Simulation summary

r2SCAN ΔSCF run on InGaZnO₄ in the amorphous state, Ga atom (neighbours O at 1.88, 1.91 and 1.96 Å; H at 1.67 and 1.77 Å; nearest metal Zn at 3.04 Å; 1.67 Å from the defect) at an O vacancy holding two H (charge 0; as two H on metals; the missing O was bonded to 3 In and 1 Ga; nearest metals Ga at 1.7 Å, In at 2.1 Å, In at 2.3 Å, In at 2.6 Å and Zn at 3.4 Å) (remark: not checked against measurements; a learned potential made the glass) finished: Ga 2p binding energy relative to the average for gallium in the defect-free film = 0.27 eV